CuS3TiTl (Cmc21) / r2SCAN+rVV10 / shear modulus: 24 GPa / Young's modulus: 59 GPa
Mn2NiTe4 (Fd-3m) / r2SCAN / shear modulus: 21 GPa / Young's modulus: 56 GPa
MgN2Zn2 (P-3m1) / r2SCAN+rVV10 / shear modulus: 69 GPa / Young's modulus: 179 GPa
defect chalcopyrite zinc thiogallate (I-4) / r2SCAN / shear modulus: 32 GPa / Young's modulus: 79 GPa
Al2GeMo3Si3 (I4mm) / r2SCAN+rVV10 / shear modulus: 129 GPa / Young's modulus: 317 GPa
Li2O3Pd (C2/m) / r2SCAN / shear modulus: 66 GPa / Young's modulus: 168 GPa
Ca2PrZn (I4/mmm) / r2SCAN+rVV10 / shear modulus: 19 GPa / Young's modulus: 47 GPa
La4SbTe7 (P-4m2) / PBEsol / shear modulus: 31 GPa / Young's modulus: 79 GPa
Ga2GeSe (I-42d) / r2SCAN+rVV10 / shear modulus: 36 GPa / Young's modulus: 90 GPa
Au3In (Pmmn) / PBEsol / shear modulus: 23 GPa / Young's modulus: 67 GPa
Cs3FeO3 (P21/c) / r2SCAN / shear modulus: 11 GPa / Young's modulus: 30 GPa
GeO5Sc2 (P21/c) / r2SCAN / shear modulus: 69 GPa / Young's modulus: 178 GPa